## AgH2N (P42/ncm)
HSEsol results
calculated E_g^dir: 0.675 eV

## MoReS4, 2D sheet, in-plane strain: +6%, biaxial
MACE-MPA-0 (machine-learned potential) results
strain energy E_s: 115.9 meV atom⁻¹
average in-plane stress σ_2D (+ tensile, − compressive): 8.772 N/m